Simulation summary

Calculations on the lanthanum rhodium germanide LaRh6Ge4 (P-6m2, No. 187) (r2SCAN-relaxed structure) with LAK + Boltzmann transport with a constant relaxation time (remark: the same calculation in r2SCAN missed its lab check on Hall coefficients for a constant mean free path) yield an ordinary weak-field Hall coefficient at 295 K (negative if electron-like) (field along a) of 3.82 ×10⁻¹⁰ m³/C, an ordinary weak-field Hall coefficient at 295 K (negative if electron-like) (field along c) of -12.4 ×10⁻¹⁰ m³/C and an ordinary weak-field Hall coefficient at 295 K (negative if electron-like) (averaged over directions) of -1.58 ×10⁻¹⁰ m³/C.
With r2SCAN + Boltzmann transport with a constant relaxation time, we obtain for the lanthanum palladium silicide La3Pd4Si4 (Immm, No. 71) (r2SCAN-relaxed structure, a < b < c) (remark: this method missed its lab check on Hall coefficients for a constant mean free path; so anisotropic that a polycrystal's value can lie far from the mean) an ordinary weak-field Hall coefficient at 295 K (negative if electron-like) (field along a) of 3.82 ×10⁻¹⁰ m³/C, an ordinary weak-field Hall coefficient at 295 K (negative if electron-like) (field along b) of 1.41 ×10⁻¹⁰ m³/C, an ordinary weak-field Hall coefficient at 295 K (negative if electron-like) (field along c) of -2.50 ×10⁻¹⁰ m³/C and an ordinary weak-field Hall coefficient at 295 K (negative if electron-like) (averaged over directions) of 0.908 ×10⁻¹⁰ m³/C.
Calculations on the beryllium boride Be4B (P4/nmm, No. 129) (r2SCAN-relaxed structure) with LAK + Boltzmann transport with a constant mean free path (remark: the same calculation in r2SCAN missed its lab check; so anisotropic that a polycrystal's value can lie far from the mean) yield an ordinary weak-field Hall coefficient at 295 K (negative if electron-like) (field along a) of 1.36 ×10⁻¹⁰ m³/C, an ordinary weak-field Hall coefficient at 295 K (negative if electron-like) (field along c) of -0.568 ×10⁻¹⁰ m³/C and an ordinary weak-field Hall coefficient at 295 K (negative if electron-like) (averaged over directions) of 0.718 ×10⁻¹⁰ m³/C.
With LAK + Boltzmann transport with a constant relaxation time, we obtain for KAu5 (P6/mmm) (r2SCAN structure) (remark: the same calculation in r2SCAN missed its lab check on Hall coefficients for a constant mean free path) an ordinary weak-field Hall coefficient at 295 K (negative if electron-like) (field along a) of -0.855 ×10⁻¹⁰ m³/C, an ordinary weak-field Hall coefficient at 295 K (negative if electron-like) (field along c) of -3.33 ×10⁻¹⁰ m³/C and an ordinary weak-field Hall coefficient at 295 K (negative if electron-like) (averaged over directions) of -1.68 ×10⁻¹⁰ m³/C.
With LAK + Boltzmann transport with a constant mean free path, we obtain for Cd3In (Pm-3m) (r2SCAN structure) (remark: the same calculation in r2SCAN missed its lab check; the lattice has imaginary phonons at 295 K in one or more functionals) an ordinary weak-field Hall coefficient at 295 K (negative if electron-like) of -0.196 ×10⁻¹⁰ m³/C.
Calculations on B2 YIn (Pm-3m, No. 221) (r2SCAN-relaxed structure) with r2SCAN + spin-orbit coupling + Boltzmann transport with a constant mean free path (remark: the same calculation in r2SCAN missed its lab check) yield an ordinary weak-field Hall coefficient at 295 K (negative if electron-like) of -6.16 ×10⁻¹⁰ m³/C.
Calculations on the niobium silicide Nb5Si3 (I4/mcm, No. 140) (r2SCAN-relaxed structure) with LAK + Boltzmann transport with a constant mean free path (remark: the same calculation in r2SCAN missed its lab check) yield an ordinary weak-field Hall coefficient at 295 K (negative if electron-like) (field along a) of -4.57 ×10⁻¹⁰ m³/C, an ordinary weak-field Hall coefficient at 295 K (negative if electron-like) (field along c) of -6.22 ×10⁻¹⁰ m³/C and an ordinary weak-field Hall coefficient at 295 K (negative if electron-like) (averaged over directions) of -5.12 ×10⁻¹⁰ m³/C.
With r2SCAN + Boltzmann transport with a constant mean free path, we obtain for ZrNi4P2 (P42/mnm) (r2SCAN structure) (remark: this method missed its lab check) an ordinary weak-field Hall coefficient at 295 K (negative if electron-like) (field along a) of 0.900 ×10⁻¹⁰ m³/C, an ordinary weak-field Hall coefficient at 295 K (negative if electron-like) (field along c) of 0.370 ×10⁻¹⁰ m³/C and an ordinary weak-field Hall coefficient at 295 K (negative if electron-like) (averaged over directions) of 0.724 ×10⁻¹⁰ m³/C.
With r2SCAN + Boltzmann transport with a constant relaxation time, we obtain for the niobium copper silicide Nb5Cu4Si4 (I4/m, No. 87) (r2SCAN-relaxed structure) (remark: this method missed its lab check on Hall coefficients for a constant mean free path) an ordinary weak-field Hall coefficient at 295 K (negative if electron-like) (field along a) of 0.518 ×10⁻¹⁰ m³/C, an ordinary weak-field Hall coefficient at 295 K (negative if electron-like) (field along c) of -12.8 ×10⁻¹⁰ m³/C and an ordinary weak-field Hall coefficient at 295 K (negative if electron-like) (averaged over directions) of -3.93 ×10⁻¹⁰ m³/C.
Calculations on Lu2Ni2Al (Immm) (r2SCAN structure, axes a < b < c) with r2SCAN + spin-orbit coupling + Boltzmann transport with a constant relaxation time (remark: the same calculation in r2SCAN missed its lab check on Hall coefficients for a constant mean free path; so anisotropic that a polycrystal's value can lie far from the mean) yield an ordinary weak-field Hall coefficient at 295 K (negative if electron-like) (field along a) of -3.25 ×10⁻¹⁰ m³/C, an ordinary weak-field Hall coefficient at 295 K (negative if electron-like) (field along b) of 2.71 ×10⁻¹⁰ m³/C, an ordinary weak-field Hall coefficient at 295 K (negative if electron-like) (field along c) of 2.30 ×10⁻¹⁰ m³/C and an ordinary weak-field Hall coefficient at 295 K (negative if electron-like) (averaged over directions) of 0.589 ×10⁻¹⁰ m³/C.
With r2SCAN + spin-orbit coupling + Boltzmann transport with a constant mean free path, we obtain for RhSi (P21/c) (r2SCAN structure, axes a < b < c) (remark: the same calculation in r2SCAN missed its lab check) an ordinary weak-field Hall coefficient at 295 K (negative if electron-like) (averaged over directions) of 9.01 ×10⁻¹⁰ m³/C.
With r2SCAN + spin-orbit coupling + Boltzmann transport with a constant mean free path, we obtain for MgZn2-type BaMg2 (r2SCAN-relaxed structure) (remark: the same calculation in r2SCAN missed its lab check; so anisotropic that a polycrystal's value can lie far from the mean) an ordinary weak-field Hall coefficient at 295 K (negative if electron-like) (field along a) of 6.30 ×10⁻¹⁰ m³/C, an ordinary weak-field Hall coefficient at 295 K (negative if electron-like) (field along c) of 7.54 ×10⁻¹⁰ m³/C and an ordinary weak-field Hall coefficient at 295 K (negative if electron-like) (averaged over directions) of 6.71 ×10⁻¹⁰ m³/C.
Calculations on the palladium lead selenide Pd3Pb2Se2 (R-3m, No. 166) (r2SCAN-relaxed structure) with PBEsol + Boltzmann transport with a constant relaxation time (remark: the same calculation in r2SCAN missed its lab check on Hall coefficients for a constant mean free path; the mean Hall coefficient's sign depends on the scattering that is assumed) yield an ordinary weak-field Hall coefficient at 295 K (negative if electron-like) (field along a) of -19.7 ×10⁻¹⁰ m³/C, an ordinary weak-field Hall coefficient at 295 K (negative if electron-like) (field along c) of -3.06 ×10⁻¹⁰ m³/C and an ordinary weak-field Hall coefficient at 295 K (negative if electron-like) (averaged over directions) of -14.1 ×10⁻¹⁰ m³/C.
Calculations on alpha-ThSi2-type LaSi2 (r2SCAN-relaxed structure) with r2SCAN + spin-orbit coupling + Boltzmann transport with a constant mean free path (remark: the same calculation in r2SCAN missed its lab check) yield an ordinary weak-field Hall coefficient at 295 K (negative if electron-like) (field along a) of -3.19 ×10⁻¹⁰ m³/C, an ordinary weak-field Hall coefficient at 295 K (negative if electron-like) (field along c) of 2.06 ×10⁻¹⁰ m³/C and an ordinary weak-field Hall coefficient at 295 K (negative if electron-like) (averaged over directions) of -1.44 ×10⁻¹⁰ m³/C.
With LAK + Boltzmann transport with a constant relaxation time, we obtain for the titanium rhenium silicide TiReSi (P-62m, No. 189) (r2SCAN-relaxed structure) (remark: the same calculation in r2SCAN missed its lab check on Hall coefficients for a constant mean free path; so anisotropic that a polycrystal's value can lie far from the mean) an ordinary weak-field Hall coefficient at 295 K (negative if electron-like) (field along a) of 9.24 ×10⁻¹⁰ m³/C, an ordinary weak-field Hall coefficient at 295 K (negative if electron-like) (field along c) of 16.8 ×10⁻¹⁰ m³/C and an ordinary weak-field Hall coefficient at 295 K (negative if electron-like) (averaged over directions) of 11.8 ×10⁻¹⁰ m³/C.
With LAK + Boltzmann transport with a constant mean free path, we obtain for the zirconium vanadium phosphide ZrVP (Pnma, No. 62) (r²SCAN geometry, b < a < c setting) (remark: the same calculation in r2SCAN missed its lab check; the mean Hall coefficient's sign depends on the scattering that is assumed) an ordinary weak-field Hall coefficient at 295 K (negative if electron-like) (field along a) of 3.13 ×10⁻¹⁰ m³/C, an ordinary weak-field Hall coefficient at 295 K (negative if electron-like) (field along b) of 2.85 ×10⁻¹⁰ m³/C, an ordinary weak-field Hall coefficient at 295 K (negative if electron-like) (field along c) of -5.33 ×10⁻¹⁰ m³/C and an ordinary weak-field Hall coefficient at 295 K (negative if electron-like) (averaged over directions) of 0.218 ×10⁻¹⁰ m³/C.
Calculations on the lithium gold germanide Li2AuGe (F-43m, No. 216) (r2SCAN-relaxed structure) with r2SCAN + spin-orbit coupling + Boltzmann transport with a constant relaxation time (remark: the same calculation in r2SCAN missed its lab check on Hall coefficients for a constant mean free path) yield an ordinary weak-field Hall coefficient at 295 K (negative if electron-like) of 1.99 ×10⁻¹⁰ m³/C.
With r2SCAN + spin-orbit coupling + Boltzmann transport with a constant mean free path, we obtain for intermetallic Lu3Cu3Ga8 (Immm, No. 71) (r2SCAN-relaxed structure, a < b < c) (remark: the same calculation in r2SCAN missed its lab check; the mean Hall coefficient's sign depends on the scattering that is assumed) an ordinary weak-field Hall coefficient at 295 K (negative if electron-like) (field along a) of -2.04 ×10⁻¹⁰ m³/C, an ordinary weak-field Hall coefficient at 295 K (negative if electron-like) (field along b) of -3.40 ×10⁻¹⁰ m³/C, an ordinary weak-field Hall coefficient at 295 K (negative if electron-like) (field along c) of 1.76 ×10⁻¹⁰ m³/C and an ordinary weak-field Hall coefficient at 295 K (negative if electron-like) (averaged over directions) of -1.23 ×10⁻¹⁰ m³/C.
With LAK + Boltzmann transport with a constant mean free path, we obtain for CaRu2P2 (I4/mmm) (r2SCAN structure) (remark: the same calculation in r2SCAN missed its lab check) an ordinary weak-field Hall coefficient at 295 K (negative if electron-like) (field along a) of 2.36 ×10⁻¹⁰ m³/C, an ordinary weak-field Hall coefficient at 295 K (negative if electron-like) (field along c) of -3.57 ×10⁻¹⁰ m³/C and an ordinary weak-field Hall coefficient at 295 K (negative if electron-like) (averaged over directions) of 0.386 ×10⁻¹⁰ m³/C.
Calculations on Li2AgSn2 (I41/amd) (r2SCAN structure) with PBEsol + Boltzmann transport with a constant mean free path (remark: the same calculation in r2SCAN missed its lab check) yield an ordinary weak-field Hall coefficient at 295 K (negative if electron-like) (field along a) of 8.43 ×10⁻¹⁰ m³/C, an ordinary weak-field Hall coefficient at 295 K (negative if electron-like) (field along c) of 4.46 ×10⁻¹⁰ m³/C and an ordinary weak-field Hall coefficient at 295 K (negative if electron-like) (averaged over directions) of 7.11 ×10⁻¹⁰ m³/C.
With HSE06 + Boltzmann transport with a constant relaxation time, we obtain for intermetallic RbAu4In2 (I4/mcm, No. 140) (r2SCAN-relaxed structure) (remark: the same calculation in r2SCAN missed its lab check on Hall coefficients for a constant mean free path; the mean Hall coefficient's sign depends on the scattering that is assumed; so anisotropic that a polycrystal's value can lie far from the mean) an ordinary weak-field Hall coefficient at 295 K (negative if electron-like) (field along a) of -1.60 ×10⁻¹⁰ m³/C, an ordinary weak-field Hall coefficient at 295 K (negative if electron-like) (field along c) of 9.84 ×10⁻¹⁰ m³/C and an ordinary weak-field Hall coefficient at 295 K (negative if electron-like) (averaged over directions) of 2.21 ×10⁻¹⁰ m³/C.
With r2SCAN + spin-orbit coupling + Boltzmann transport with a constant mean free path, we obtain for intermetallic CaHg3 (P6_3/mmc, No. 194) (r2SCAN-relaxed structure) (remark: the same calculation in r2SCAN missed its lab check; a component's sign depends on the scattering that is assumed) an ordinary weak-field Hall coefficient at 295 K (negative if electron-like) (field along a) of -3.67 ×10⁻¹⁰ m³/C, an ordinary weak-field Hall coefficient at 295 K (negative if electron-like) (field along c) of 0.768 ×10⁻¹⁰ m³/C and an ordinary weak-field Hall coefficient at 295 K (negative if electron-like) (averaged over directions) of -2.19 ×10⁻¹⁰ m³/C.
With r2SCAN + Boltzmann transport with a constant mean free path, we obtain for LaRh3 (R-3m) (r2SCAN structure) (remark: this method missed its lab check; the bands' parts of the mean Hall coefficient nearly cancel, so unequal scattering could change even its sign) an ordinary weak-field Hall coefficient at 295 K (negative if electron-like) (field along a) of 0.257 ×10⁻¹⁰ m³/C, an ordinary weak-field Hall coefficient at 295 K (negative if electron-like) (field along c) of 0.838 ×10⁻¹⁰ m³/C and an ordinary weak-field Hall coefficient at 295 K (negative if electron-like) (averaged over directions) of 0.450 ×10⁻¹⁰ m³/C.
Calculations on intermetallic SrPt2 (Fd-3m, No. 227) (r2SCAN-relaxed structure) with LAK + Boltzmann transport with a constant mean free path (remark: the same calculation in r2SCAN missed its lab check; the mean Hall coefficient's sign depends on the scattering that is assumed) yield an ordinary weak-field Hall coefficient at 295 K (negative if electron-like) of -2.04 ×10⁻¹⁰ m³/C.
Calculations on intermetallic YPd2Al (P6_3/mmc, No. 194) (r2SCAN-relaxed structure) with HSE06 + Boltzmann transport with a constant mean free path (remark: the same calculation in r2SCAN missed its lab check; the mean Hall coefficient's sign depends on the scattering that is assumed) yield an ordinary weak-field Hall coefficient at 295 K (negative if electron-like) (field along a) of -1.18 ×10⁻¹⁰ m³/C, an ordinary weak-field Hall coefficient at 295 K (negative if electron-like) (field along c) of -0.119 ×10⁻¹⁰ m³/C and an ordinary weak-field Hall coefficient at 295 K (negative if electron-like) (averaged over directions) of -0.828 ×10⁻¹⁰ m³/C.
Calculations on LaPdSn (P-62m) (r2SCAN structure) with HSE06 + Boltzmann transport with a constant relaxation time (remark: the same calculation in r2SCAN missed its lab check on Hall coefficients for a constant mean free path; so anisotropic that a polycrystal's value can lie far from the mean) yield an ordinary weak-field Hall coefficient at 295 K (negative if electron-like) (field along a) of 5.93 ×10⁻¹⁰ m³/C, an ordinary weak-field Hall coefficient at 295 K (negative if electron-like) (field along c) of -18.8 ×10⁻¹⁰ m³/C and an ordinary weak-field Hall coefficient at 295 K (negative if electron-like) (averaged over directions) of -2.32 ×10⁻¹⁰ m³/C.
With r2SCAN + spin-orbit coupling + Boltzmann transport with a constant mean free path, we obtain for intermetallic LuPtAl (Pnma, No. 62) (r²SCAN geometry, b < a < c setting) (remark: the same calculation in r2SCAN missed its lab check; the mean Hall coefficient's sign depends on the scattering that is assumed) an ordinary weak-field Hall coefficient at 295 K (negative if electron-like) (field along a) of 0.584 ×10⁻¹⁰ m³/C, an ordinary weak-field Hall coefficient at 295 K (negative if electron-like) (field along b) of -0.909 ×10⁻¹⁰ m³/C, an ordinary weak-field Hall coefficient at 295 K (negative if electron-like) (field along c) of 1.16 ×10⁻¹⁰ m³/C and an ordinary weak-field Hall coefficient at 295 K (negative if electron-like) (averaged over directions) of 0.279 ×10⁻¹⁰ m³/C.
Calculations on primitive tetragonal LuRh4B4 (r2SCAN-relaxed structure) with r2SCAN + spin-orbit coupling + Boltzmann transport with a constant relaxation time (remark: the same calculation in r2SCAN missed its lab check on Hall coefficients for a constant mean free path) yield an ordinary weak-field Hall coefficient at 295 K (negative if electron-like) (field along a) of -0.764 ×10⁻¹⁰ m³/C, an ordinary weak-field Hall coefficient at 295 K (negative if electron-like) (field along c) of -2.66 ×10⁻¹⁰ m³/C and an ordinary weak-field Hall coefficient at 295 K (negative if electron-like) (averaged over directions) of -1.40 ×10⁻¹⁰ m³/C.
With LAK + Boltzmann transport with a constant mean free path, we obtain for the hafnium copper germanide Hf2CuGe4 (Cmcm, No. 63) (r2SCAN-relaxed structure, c < a < b) (remark: the same calculation in r2SCAN missed its lab check; a component's sign depends on the scattering that is assumed; so anisotropic that a polycrystal's value can lie far from the mean) an ordinary weak-field Hall coefficient at 295 K (negative if electron-like) (field along a) of 12.6 ×10⁻¹⁰ m³/C, an ordinary weak-field Hall coefficient at 295 K (negative if electron-like) (field along b) of 2.19 ×10⁻¹⁰ m³/C, an ordinary weak-field Hall coefficient at 295 K (negative if electron-like) (field along c) of 12.1 ×10⁻¹⁰ m³/C and an ordinary weak-field Hall coefficient at 295 K (negative if electron-like) (averaged over directions) of 8.99 ×10⁻¹⁰ m³/C.
With r2SCAN + spin-orbit coupling + Boltzmann transport with a constant relaxation time, we obtain for intermetallic KAu4In6 (P-6m2, No. 187) (r2SCAN-relaxed structure) (remark: the same calculation in r2SCAN missed its lab check on Hall coefficients for a constant mean free path) an ordinary weak-field Hall coefficient at 295 K (negative if electron-like) (field along a) of 1.62 ×10⁻¹⁰ m³/C, an ordinary weak-field Hall coefficient at 295 K (negative if electron-like) (field along c) of 7.37 ×10⁻¹⁰ m³/C and an ordinary weak-field Hall coefficient at 295 K (negative if electron-like) (averaged over directions) of 3.53 ×10⁻¹⁰ m³/C.
With PBEsol + Boltzmann transport with a constant relaxation time, we obtain for La7Ni3 (P63mc) (r2SCAN structure) (remark: the same calculation in r2SCAN missed its lab check on Hall coefficients for a constant mean free path) an ordinary weak-field Hall coefficient at 295 K (negative if electron-like) (field along a) of 1.94 ×10⁻¹⁰ m³/C, an ordinary weak-field Hall coefficient at 295 K (negative if electron-like) (field along c) of -8.75 ×10⁻¹⁰ m³/C and an ordinary weak-field Hall coefficient at 295 K (negative if electron-like) (averaged over directions) of -1.62 ×10⁻¹⁰ m³/C.
With HSE06 + Boltzmann transport with a constant mean free path, we obtain for TiP-type HfP (P6_3/mmc, No. 194) (r2SCAN-relaxed structure) (remark: the same calculation in r2SCAN missed its lab check) an ordinary weak-field Hall coefficient at 295 K (negative if electron-like) (field along a) of -14.9 ×10⁻¹⁰ m³/C, an ordinary weak-field Hall coefficient at 295 K (negative if electron-like) (field along c) of -6.79 ×10⁻¹⁰ m³/C and an ordinary weak-field Hall coefficient at 295 K (negative if electron-like) (averaged over directions) of -12.2 ×10⁻¹⁰ m³/C.